DFT results

r2SCAN+D3(BJ) predicts that MgAg2SiS4 (I-42m) has an orientationally averaged effective hole mass (harmonic average) of 1.148 m₀. SCAN+rVV10 predicts that Sn2ZrSiO6 (R3, no. 146) has an orientationally averaged effective hole mass (harmonic average) of 0.481 m₀. MS1 predicts that Ca3NF3 (P21/m, no. 11) (remark: doubtful) has an orientationally averaged effective hole mass (harmonic average) of 1.938 m₀. MN15-L gives Mg2CdHgSe4 (Pm) an orientationally averaged effective hole mass (harmonic average) of 0.571 m₀. rVV10 gives Na2AcYTe2S2 (P2/m, no. 10) (remark: doubtful) an orientationally averaged effective hole mass (harmonic average) of 0.537 m₀. mTASK gives Hf2Pt2AlSb (I-42d, no. 122) an orientationally averaged effective hole mass (harmonic average) of 0.461 m₀. LDA predicts that KSnAs (P3m1) has an orientationally averaged effective hole mass (harmonic average) of 0.304 m₀, a Voigt–Reuss–Hill shear modulus of 17.46 GPa, an aggregate Young's modulus Y (VRH) of 44.14 GPa, an elastic stiffness c11 of 67.95 GPa and an elastic stiffness c12 of 19.42 GPa. r2SCAN+D3(BJ) predicts that Bi2Cl2I3Br (P1, no. 1) has an orientationally averaged effective hole mass (harmonic average) of 0.974 m₀. PBEsol predicts that RbK2TlBr4 (P2/m) (remark: doubtful) has an orientationally averaged effective hole mass (harmonic average) of 1.608 m₀. N12 gives Sr2AlVO6 (Fm-3m) an orientationally averaged effective hole mass (harmonic average) of 1.133 m₀, a Voigt–Reuss–Hill shear modulus of 118.9 GPa, an aggregate Young's modulus Y (VRH) of 294.3 GPa, an elastic stiffness c11 of 308.2 GPa and an elastic stiffness c12 of 126.7 GPa. revTPSS predicts that SrCaO2 (R-3m, no. 166) has an orientationally averaged effective hole mass (harmonic average) of 0.829 m₀. LDA predicts that BaGaAlS4 (P4/nbm, no. 125) has an orientationally averaged effective hole mass (harmonic average) of 0.708 m₀. PBEsol predicts that InScMo2O8 (P-3m1) has an orientationally averaged effective hole mass (harmonic average) of 1.385 m₀, a Voigt–Reuss–Hill shear modulus of 17.29 GPa, an aggregate Young's modulus Y (VRH) of 44.99 GPa, an elastic stiffness c11 of 90.15 GPa and an elastic stiffness c12 of 44.53 GPa. PBEsol+D3(BJ) gives Ca2AgAlTe4 (I-42m, no. 121) an orientationally averaged effective hole mass (harmonic average) of 2.062 m₀. r²SCAN predicts that Li2BaAsP (I4mm, no. 107) has an orientationally averaged effective hole mass (harmonic average) of 0.462 m₀. PBEsol predicts that AgZn2AlTe4 (I-42m, no. 121) has an orientationally averaged effective hole mass (harmonic average) of 0.217 m₀, a Voigt–Reuss–Hill shear modulus of 20.77 GPa, an aggregate Young's modulus Y (VRH) of 54.76 GPa, an elastic stiffness c11 of 68.15 GPa and an elastic stiffness c12 of 40.71 GPa. r²SCAN predicts that ScAlPAs (Cc, no. 9) (remark: doubtful) has an orientationally averaged effective hole mass (harmonic average) of 1.572 m₀. r²SCAN gives HgInAlTe4 (I-4, no. 82) an orientationally averaged effective hole mass (harmonic average) of 0.246 m₀. PBEsol predicts that Rb6Au4BrCl (I4/mmm, no. 139) has an orientationally averaged effective hole mass (harmonic average) of 0.269 m₀, a Voigt–Reuss–Hill shear modulus of 9.44 GPa, an aggregate Young's modulus Y (VRH) of 23.86 GPa, an elastic stiffness c11 of 29.28 GPa and an elastic stiffness c12 of 9.39 GPa. LAK gives Al4PN3 (P-43m, no. 215) an orientationally averaged effective hole mass (harmonic average) of 0.644 m₀ and a formation energy referenced to the F-43m phases of AlP and AlN of 306.4 meV atom⁻¹. PBEsol gives Ca2ZnO3 (Cmc21, no. 36) (remark: doubtful) an orientationally averaged effective hole mass (harmonic average) of 2.011 m₀. MVS gives scandium(III) telluride (R-3c, no. 167) an orientationally averaged effective hole mass (harmonic average) of 0.218 m₀. LAK gives ScAuO2 (P63/mmc) (+0.5% biaxial strain in the (0001) plane) an orientationally averaged effective hole mass (harmonic average) of 0.645 m₀. r²SCAN gives CsLiHgS2 (I-4m2, no. 119) an orientationally averaged effective hole mass (harmonic average) of 0.663 m₀. PBEsol gives titanium orthosilicate (P63mc, no. 186) (remark: doubtful) an orientationally averaged effective hole mass (harmonic average) of 1.775 m₀. r2SCAN+D4 gives K2NaH2F (Cmcm, no. 63) an orientationally averaged effective hole mass (harmonic average) of 2.808 m₀, a Γ-point frequency of the computational cell's topmost phonon branch of 859.0 cm^-1 and a formation energy referenced to the I4/mmm phases of K3H2F and Na3H2F of 30.69 meV atom⁻¹. r²SCAN gives AlSc3GaN5 (R3m, no. 160) an orientationally averaged effective hole mass (harmonic average) of 0.614 m₀. OFR2 predicts that Sr4SeS5 (Cm, no. 8) has an orientationally averaged effective hole mass (harmonic average) of 0.509 m₀. r²SCAN predicts that Cs4Mg2SnSi (Amm2, no. 38) has an orientationally averaged effective hole mass (harmonic average) of 0.946 m₀. r²SCAN predicts that Cs2SrZn2Se4 (C2/m, no. 12) (remark: doubtful) has an orientationally averaged effective hole mass (harmonic average) of 0.772 m₀. r²SCAN gives K2HOCl (P21/m, no. 11) (remark: doubtful) an orientationally averaged effective hole mass (harmonic average) of 3.667 m₀. r²SCAN predicts that BaSnO2 (Pmmn, no. 59) has an orientationally averaged effective hole mass (harmonic average) of 1.780 m₀.